First-principles data

Compound, Space group, Functional, Remark, Result
intermetallic MgCu6Al6, #71, r2SCAN, -, volume expansion upon Li insertion 29.9 %; average Li intercalation voltage 0.04 V; average binding energy of interstitial Li 0.04 eV; number of Li atoms inserted per formula unit 4; decomposition energy after filling with lithium (negative if stable) 71 meV atom⁻¹
NdVO3, P21/m, r²SCAN+U, 4f levels left out, volume expansion upon Li insertion 7.7 %; average Li intercalation voltage -0.48 V; decomposition energy after filling with lithium (negative if stable) 117 meV atom⁻¹; number of Li atoms inserted per formula unit 0.5; average binding energy of interstitial Li -0.48 eV